First-principles data

Task: estimate the HSE06 hybrid DFT result for a vacancy of N next to interstitial H in h-BN (P63/mmc) (at the measured lattice, charge +1, spin 1/2, about Cs symmetry, nucleus: B with 2 N at 1.39 to 1.40 Å, with the most spin, mean of 2 alike) (remark: this charge is never the stable one; in a test radical the isotropic part was over 25% off the all-electron value).
Answer: principal ¹¹B hyperfine coupling constant of smallest magnitude 130 MHz, middle ¹¹B hyperfine tensor eigenvalue (ordered by magnitude) 132 MHz, principal ¹¹B hyperfine coupling constant with the largest absolute value 184 MHz and core-polarization correction to the ¹¹B Fermi-contact hyperfine coupling -19.1 MHz